DFT results

When Ti<sub>3</sub>Ca<sub>2</sub>O<sub>8</sub> (31-1) in C2/m is calculated with band alignment (HSE06, as a correction to r²SCAN+rVV10), the CBM energy above the H⁺/H₂ level at pH 7 (HSE06) is 0.87 eV, the depth of the valence band edge below the water oxidation level at pH 7 with the HSE06 hybrid functional is 2.32 eV and the min(HER margin, OER margin) at pH = 7 (HSE06, most stable surface) is 0.87 eV.
We ran band alignment (HSE06, as a correction to r²SCAN+rVV10) on the (0001) surface of As2Te2S in R-3m and found that its CBM energy above the H⁺/H₂ level at pH 7 (HSE06) is 0.25 eV, its depth of the valence band edge below the water oxidation level at pH 7 with the HSE06 hybrid functional is -0.64 eV and its min(HER margin, OER margin) at pH = 7 (HSE06, most stable surface) is -0.64 eV.
We ran band alignment (HSE06, as a correction to r²SCAN+rVV10) on Mg<sub>4</sub>NaP<sub>3</sub> (001) in P4/mmm (against: water) (remark: the crystal distorts in a learned potential) and found that its CBM energy above the H⁺/H₂ level at pH 7 (HSE06) is 1.27 eV, its depth of the valence band edge below the water oxidation level at pH 7 with the HSE06 hybrid functional is -1.07 eV and its limiting margin by which the HSE06 band edges straddle the water redox potentials at pH 7 is -1.07 eV.
When Zr<sub>3</sub>CaSr<sub>2</sub>O<sub>9</sub> (001) in P4/mmm is calculated with band alignment (HSE06, as a correction to r²SCAN+rVV10) (remark: a learned potential puts a cut that couldn't be used 0.48 J/m² lower; the crystal distorts in a learned potential), the CBM energy above the H⁺/H₂ level at pH 7 (HSE06) is 3.39 eV, the depth of the valence band edge below the water oxidation level at pH 7 with the HSE06 hybrid functional is 0.27 eV and the min(HER margin, OER margin) at pH = 7 (HSE06, most stable surface) is 0.27 eV.
We ran band alignment (HSE06, as a correction to r²SCAN+rVV10) on AlZnSbTe (11-20) in R3m (against: water) and found that its CBM energy above the H⁺/H₂ level at pH 7 (HSE06) is 0.74 eV, its depth of the valence band edge below the water oxidation level at pH 7 with the HSE06 hybrid functional is 0.09 eV and its limiting margin by which the HSE06 band edges straddle the water redox potentials at pH 7 is 0.09 eV.
When 2H beta-gallium selenide (0001) is calculated with band alignment (HSE06, as a correction to r²SCAN+rVV10), the CBM energy above the H⁺/H₂ level at pH 7 (HSE06) is 0.43 eV, the depth of the valence band edge below the water oxidation level at pH 7 with the HSE06 hybrid functional is 0.09 eV and the min(HER margin, OER margin) at pH = 7 (HSE06, most stable surface) is 0.09 eV.
We ran band alignment (HSE06, as a correction to r²SCAN+rVV10) on the (11$\bar{2}$0) surface of K$_2$TiTeO$_6$ in R3 (remark: a learned potential puts a cut that couldn't be used 0.24 J/m² lower) and found that its CBM energy above the H⁺/H₂ level at pH 7 (HSE06) is 0.63 eV, its depth of the valence band edge below the water oxidation level at pH 7 with the HSE06 hybrid functional is 2.32 eV and its min(HER margin, OER margin) at pH = 7 (HSE06, most stable surface) is 0.63 eV.
When Sn<sub>2</sub>RbCsO<sub>3</sub> (0001) in R-3m is calculated with band alignment (HSE06, as a correction to r²SCAN+rVV10), the CBM energy above the H⁺/H₂ level at pH 7 (HSE06) is 2.99 eV, the depth of the valence band edge below the water oxidation level at pH 7 with the HSE06 hybrid functional is -2.63 eV and the min(HER margin, OER margin) at pH = 7 (HSE06, most stable surface) is -2.63 eV.